{"compound": "gaseous Ta(NtBu)Et3", "method": "PBE0-D3(BJ)", "Ta-N bond distance, center to ligand [Å]": 1.754, "Ta-C bond distance, center to ligand [Å]": 2.153, "intrinsic atomic orbital partial charge on the central tantalum [e]": 1.37, "QTAIM charge on the central Ta [e]": 2.33}
{"compound": "gaseous Ta(NtBu)F2⁻", "system": "singlet, anion of: (tert-butylimido)difluorotantalum", "method": "ωB97X-D3(BJ)", "r(Ta-N) [Å]": 1.785, "Ta(center)–F(ligand) distance [Å]": 1.924, "F–Ta–F interatomic angle [deg]": 126, "F–Ta–N interatomic angle [deg]": 117}
{"compound": "second transition state in the aqueous cleavage of the Ta-N bond of TaO(OH)2-NHTaO(OH)2 (a cluster model of the oxidised surface of a nitride of Ta) by H3PO4", "system": "3 further explicit waters, etchant at 1 mol/L, a path on which the metal first binds the new group; at this point: Ta-N breaks", "method": "B3LYP-D4/C-PCM", "Ta-N bond distance (bond to the leaving group) [Å]": 3.181, "unsigned wavenumber of the imaginary mode [cm⁻¹]": 67}
{"compound": "gaseous Ta(NEt)F3", "system": "name: (ethylimido)trifluorotantalum", "method": "ωB97X-D3(BJ)", "r(Ta-N) [Å]": 1.747, "Ta(center)–F(ligand) distance [Å]": 1.886, "minimum bond angle θ(F–Ta–F) [deg]": 110, "∠(F–Ta–F)_max [deg]": 111, "F–Ta–N interatomic angle [deg]": 108}
{"compound": "the intermediate in the aqueous cleavage of the Ta-N bond of TaO(OH)2-NHTaO(OH)2 (a cluster model of the oxidised surface of a nitride of Ta) by HO2⁻ (keeping its O-O bond)", "system": "3 further explicit waters, etchant at 1 mol/L, a path on which the metal first binds the new group; at this point: with the bond whole and a new group other than water on the metal", "method": "B3LYP-D4/C-PCM", "Ta-N bond distance (bond to the leaving group) [Å]": 2.286}